Simulation summary

formula	case	theory	result
first transition state for W–O bond cleavage in WO2(OH)-OWO2OH (WO3 cluster model) by HF in water	4 further explicit waters, etchant at 1 mol/L, a path on which the metal first binds the new group; at this point: W-F forms and 2 H transfers	ωB97M-V/SMD//B3LYP-D4	W-O Wiberg bond order (bond to the leaving group) 0.78; intrinsic atomic orbital charge on the central W 2.06 e; intrinsic atomic orbital charge on the leaving O -0.84 e; W-F Wiberg bond order (forming bond) 0.12
second intermediate in the aqueous cleavage of the W-O bond of WO2(OH)-OWO2OH (a cluster model of WO3) by oxalic acid	3 further explicit waters, etchant at 1 mol/L, a path on which the metal first binds the new group; at this point: with the bond whole and a new group other than water on the metal	ωB97M-V/SMD//B3LYP-D4	W-O Wiberg bond order (bond to the leaving group) 0.78; intrinsic atomic orbital charge on the central W 2.06 e; intrinsic atomic orbital charge on the leaving O -0.78 e